First-principles data

Within rev-vdW-DF2, a (201) slab of RhSi (rhodium monosilicide) [Pnma] (outer planes as cut: Si/Rh/RhSi/RhSi at depths of 0.0/0.3/0.6/1.6 Å, axes: 5.6 × 3.1 × 6.4 Å) (remark: not checked against measurements) is found to have a work function of 4.9 eV. Rh(111) with a quarter monolayer of Cl was studied in RPBE (remark: the added element's arrangement is assumed), where its work function equals 5.0 eV. Co(0001) with Pt in a quarter of its top layer was studied in r²SCAN+rVV10 (remark: the added element's arrangement is assumed), where its work function equals 5.2 eV. Within RPBE on r²SCAN+rVV10 geometries, TiN(111), with a full layer of NH in the places of the next N (remark: an idealized termination) is found to have a work function of 2.4 eV.